DFT results

2H-Si, +2.4% uniaxial strain along [0001], other dimensions held | PET-OMAD-S (machine-learned potential) | min. optical phonon freq. at Γ (imag. as negative) 99.71 cm-1